Relaxed structures from a DFT study of CH3NCH adsorbed on Si-terminated IrSi(011) (axes b < a < c) precovered with 7.6 Si per nm²

They can include metastable forms and reference structures, such as a clean host or a free molecule. Learned potentials proposed many of the starting structures, and made any amorphous part.

A slab (C2H4Ir48NSi60), relaxed in rev-vdW-DF2 with the first 48 atoms held:
115
Lattice="13.176 0 0 -5.5698 11.9409 0 0 0 25" pbc="T T F"
Si 6.923 2.416 6
Si -0.296 2.818 6
Si 2.237 5.401 6
Si 8.194 5.803 6
Si -2.449 8.386 6
Si 3.507 8.788 6
Si 6.04 11.371 6
Si -1.179 11.774 6
Ir 0.398 0.6 6.788
Ir 4.62 2.107 6.788
Ir 8.888 3.585 6.788
Ir -0.066 5.092 6.788
Ir 4.201 6.571 6.788
Ir 8.423 8.078 6.788
Ir -0.485 9.556 6.788
Ir 3.737 11.063 6.788
Ir 6.696 0.194 7.05
Ir 10.963 1.672 7.05
Ir 2.009 3.179 7.05
Ir 6.277 4.657 7.05
Ir -2.677 6.164 7.05
Ir 1.59 7.643 7.05
Ir 5.812 9.15 7.05
Ir -3.096 10.628 7.05
Si 2.703 0.961 7.837
Si 8.66 1.364 7.837
Si 11.193 3.947 7.837
Si 3.973 4.349 7.837
Si 6.506 6.932 7.837
Si -0.713 7.334 7.837
Si 1.82 9.917 7.837
Si 7.777 10.319 7.837
Si 12.434 0.724 8.916
Si 5.215 1.126 8.916
Si 7.747 3.709 8.916
Si 0.528 4.111 8.916
Si 3.061 6.694 8.916
Si 9.018 7.096 8.916
Si -1.625 9.68 8.916
Si 4.331 10.082 8.916
Ir 10.131 0.415 9.704
Ir 1.222 1.894 9.704
Ir 5.444 3.401 9.704
Ir 9.712 4.879 9.704
Ir 0.758 6.386 9.704
Ir 5.025 7.864 9.704
Ir -3.929 9.371 9.704
Ir 0.339 10.849 9.704
Ir 6.648 10.472 9.942
Ir 3.317 0.006 10.029
Ir 7.534 1.519 9.966
Ir -1.378 2.985 10.03
Ir 2.847 4.502 9.981
Ir 7.113 5.969 10.021
Ir -1.837 7.488 9.96
Ir 2.425 8.961 10.059
Si 3.509 2.302 10.749
Si 9.517 2.646 10.721
Si -1.171 5.284 10.732
Si 4.843 5.635 10.697
Si 7.331 8.261 10.721
Si 0.146 8.613 10.731
Si 2.633 11.258 10.742
Si -4.534 11.6 10.683
Si 0.075 2.021 11.796
Si 6.027 2.5 11.84
Si 8.536 4.993 11.811
Si 1.337 5.484 11.836
Si -3.344 8.455 11.836
Si -0.798 10.957 11.819
Si 5.13 11.433 11.823
Si 3.876 7.96 11.86
Ir 5.859 9.175 12.508
Ir 6.744 0.242 12.592
Ir 2.04 3.238 12.644
Ir -2.648 6.206 12.557
Ir 7.429 11.671 12.749
Ir 8.309 2.73 12.812
Ir 3.634 5.687 12.767
Ir -1.05 8.691 12.833
Ir 4.096 1.236 12.887
Ir 10.978 1.705 12.871
Ir -0.614 4.224 12.896
Ir 6.285 4.702 12.909
Ir 7.877 7.199 12.897
Ir 1.605 7.659 12.941
Ir 3.205 10.183 12.9
Ir -3.075 10.656 12.854
Si 1.774 0.97 13.528
Si 10.245 3.99 13.581
Si 0.9 9.944 13.626
Si 9.097 0.486 13.734
Si 4.373 3.478 13.705
Si 5.554 6.979 13.689
Si 8.166 9.452 13.68
Si -0.299 6.431 13.768
Si 9.187 6.142 14.646
Si 4.75 9.537 14.61
Si 5.399 0.176 14.667
Si 12.361 1.058 14.712
Si 0.618 3.075 14.658
Si 2.577 6.48 14.743
Si 7.528 3.976 14.817
Si -1.871 9.959 14.813
Si 7.45 1.45 15.022
Si -1.961 7.438 15.002
Si 2.647 4.159 15.164
Si 6.766 10.653 15.152
C 4.884 7.729 15.366
N 3.706 7.125 15.905
H 5.687 7.778 16.127
C 3.312 7.562 17.235
H 3.078 8.646 17.251
H 2.42 7.009 17.566
H 4.127 7.377 17.954

A slab (C2H4Ir48NSi60), relaxed in rev-vdW-DF2 with the first 48 atoms held:
115
Lattice="13.176 0 0 -5.5698 11.9409 0 0 0 25" pbc="T T F"
Si 6.923 2.416 6
Si -0.296 2.818 6
Si 2.237 5.401 6
Si 8.194 5.803 6
Si -2.449 8.386 6
Si 3.507 8.788 6
Si 6.04 11.371 6
Si -1.179 11.774 6
Ir 0.398 0.6 6.788
Ir 4.62 2.107 6.788
Ir 8.888 3.585 6.788
Ir -0.066 5.092 6.788
Ir 4.201 6.571 6.788
Ir 8.423 8.078 6.788
Ir -0.485 9.556 6.788
Ir 3.737 11.063 6.788
Ir 6.696 0.194 7.05
Ir 10.963 1.672 7.05
Ir 2.009 3.179 7.05
Ir 6.277 4.657 7.05
Ir -2.677 6.164 7.05
Ir 1.59 7.643 7.05
Ir 5.812 9.15 7.05
Ir -3.096 10.628 7.05
Si 2.703 0.961 7.837
Si 8.66 1.364 7.837
Si 11.193 3.947 7.837
Si 3.973 4.349 7.837
Si 6.506 6.932 7.837
Si -0.713 7.334 7.837
Si 1.82 9.917 7.837
Si 7.777 10.319 7.837
Si 12.434 0.724 8.916
Si 5.215 1.126 8.916
Si 7.747 3.709 8.916
Si 0.528 4.111 8.916
Si 3.061 6.694 8.916
Si 9.018 7.096 8.916
Si -1.625 9.68 8.916
Si 4.331 10.082 8.916
Ir 10.131 0.415 9.704
Ir 1.222 1.894 9.704
Ir 5.444 3.401 9.704
Ir 9.712 4.879 9.704
Ir 0.758 6.386 9.704
Ir 5.025 7.864 9.704
Ir -3.929 9.371 9.704
Ir 0.339 10.849 9.704
Ir 3.311 0.002 10.019
Ir 7.534 1.518 9.959
Ir 2.84 4.489 9.979
Ir 7.112 5.973 10.029
Ir -1.839 7.493 9.96
Ir 2.43 8.954 10.03
Ir 6.652 10.473 9.974
Ir -1.372 2.993 10.061
Si 9.517 2.648 10.718
Si -1.174 5.299 10.704
Si 4.833 5.627 10.708
Si 7.312 8.27 10.746
Si 0.153 8.613 10.707
Si 2.638 11.252 10.728
Si -4.535 11.611 10.708
Si 3.507 2.292 10.752
Si 6.024 2.491 11.833
Si 8.542 4.986 11.812
Si 1.339 5.445 11.83
Si 3.882 7.978 11.807
Si -3.357 8.446 11.827
Si -0.816 10.955 11.8
Si 5.15 11.441 11.832
Si 0.102 1.991 11.861
Ir 6.744 0.224 12.552
Ir -2.653 6.202 12.558
Ir 5.855 9.206 12.617
Ir 2.029 3.177 12.698
Ir 8.302 2.721 12.809
Ir -0.631 4.218 12.833
Ir 3.621 5.695 12.785
Ir -1.059 8.678 12.782
Ir 7.456 11.675 12.791
Ir 4.112 1.221 12.881
Ir 10.964 1.702 12.861
Ir 6.283 4.69 12.888
Ir 7.889 7.208 12.897
Ir 1.614 7.67 12.879
Ir 3.206 10.176 12.885
Ir -3.065 10.65 12.851
Si 10.25 3.975 13.593
Si 5.571 6.96 13.574
Si 0.884 9.943 13.572
Si 9.085 0.464 13.723
Si 1.871 0.893 13.732
Si 4.377 3.462 13.72
Si -0.285 6.449 13.702
Si 8.195 9.451 13.709
Si 5.424 0.156 14.641
Si 12.1 0.838 14.716
Si 0.706 3.545 14.661
Si 9.2 6.128 14.655
Si 2.967 7.016 14.748
Si 4.517 9.139 14.672
Si 7.519 3.967 14.816
Si -1.833 9.91 14.781
Si 7.451 1.452 15.008
Si -1.933 7.399 14.994
Si 2.849 4.565 15.125
Si 6.572 10.366 15.138
N 1.491 1.093 15.469
C 0.305 1.882 15.633
H 3.131 0.147 16.373
C 2.356 0.886 16.617
H 0.06 2.07 16.691
H 2.856 1.823 16.931
H 1.769 0.496 17.466

A slab (C2H4Ir48NSi60), relaxed in rev-vdW-DF2 with the first 48 atoms held:
115
Lattice="13.176 0 0 -5.5698 11.9409 0 0 0 25" pbc="T T F"
Si 6.923 2.416 6
Si -0.296 2.818 6
Si 2.237 5.401 6
Si 8.194 5.803 6
Si -2.449 8.386 6
Si 3.507 8.788 6
Si 6.04 11.371 6
Si -1.179 11.774 6
Ir 0.398 0.6 6.788
Ir 4.62 2.107 6.788
Ir 8.888 3.585 6.788
Ir -0.066 5.092 6.788
Ir 4.201 6.571 6.788
Ir 8.423 8.078 6.788
Ir -0.485 9.556 6.788
Ir 3.737 11.063 6.788
Ir 6.696 0.194 7.05
Ir 10.963 1.672 7.05
Ir 2.009 3.179 7.05
Ir 6.277 4.657 7.05
Ir -2.677 6.164 7.05
Ir 1.59 7.643 7.05
Ir 5.812 9.15 7.05
Ir -3.096 10.628 7.05
Si 2.703 0.961 7.837
Si 8.66 1.364 7.837
Si 11.193 3.947 7.837
Si 3.973 4.349 7.837
Si 6.506 6.932 7.837
Si -0.713 7.334 7.837
Si 1.82 9.917 7.837
Si 7.777 10.319 7.837
Si 12.434 0.724 8.916
Si 5.215 1.126 8.916
Si 7.747 3.709 8.916
Si 0.528 4.111 8.916
Si 3.061 6.694 8.916
Si 9.018 7.096 8.916
Si -1.625 9.68 8.916
Si 4.331 10.082 8.916
Ir 10.131 0.415 9.704
Ir 1.222 1.894 9.704
Ir 5.444 3.401 9.704
Ir 9.712 4.879 9.704
Ir 0.758 6.386 9.704
Ir 5.025 7.864 9.704
Ir -3.929 9.371 9.704
Ir 0.339 10.849 9.704
Ir 7.535 1.523 9.966
Ir 2.843 4.494 9.967
Ir 7.119 5.974 10.029
Ir -1.836 7.488 9.974
Ir 2.424 8.96 10.031
Ir 6.64 10.464 9.955
Ir -2.256 11.94 10.011
Ir -1.372 2.997 10.062
Si 3.526 2.284 10.746
Si 9.527 2.642 10.726
Si -1.165 5.29 10.75
Si 4.837 5.627 10.696
Si 7.318 8.271 10.737
Si 0.148 8.621 10.725
Si 2.619 11.264 10.735
Si -4.529 11.605 10.672
Si 8.583 4.993 11.819
Si 1.342 5.468 11.829
Si 3.866 7.999 11.793
Si -3.329 8.469 11.834
Si -0.817 10.996 11.817
Si 5.125 11.478 11.837
Si 0.063 1.975 11.857
Si 6.016 2.506 11.853
Ir 6.73 0.262 12.597
Ir 2.009 3.145 12.584
Ir -2.622 6.212 12.618
Ir 5.832 9.186 12.598
Ir 7.405 11.585 12.686
Ir 8.321 2.725 12.811
Ir 3.618 5.699 12.766
Ir -1.054 8.705 12.811
Ir 4.089 1.27 12.943
Ir -0.563 4.253 12.893
Ir 6.302 4.71 12.869
Ir 7.915 7.21 12.879
Ir 1.629 7.712 12.895
Ir 3.205 10.229 12.893
Ir -3.067 10.689 12.882
Ir 11.017 1.729 12.971
Si 5.592 6.965 13.518
Si 10.29 3.978 13.611
Si 0.877 9.982 13.585
Si 1.729 0.961 13.681
Si 4.34 3.533 13.719
Si 8.21 9.444 13.686
Si 9.102 0.494 13.764
Si -0.253 6.485 13.756
Si 1.131 3.89 14.633
Si 5.395 0.2 14.685
Si 12.225 0.691 14.712
Si 9.195 6.173 14.682
Si 3.103 7.137 14.684
Si 4.504 9.164 14.66
Si 7.546 3.989 14.791
Si -1.832 9.966 14.802
Si 7.449 1.478 15.031
Si -1.919 7.443 15.031
Si 6.558 10.273 15.115
Si 3.137 4.883 15.341
C 0.799 1.302 15.372
N 0.926 2.639 15.836
H 1.1 0.572 16.15
C 0.501 2.901 17.199
H -0.582 2.696 17.322
H 0.689 3.952 17.461
H 1.052 2.256 17.904
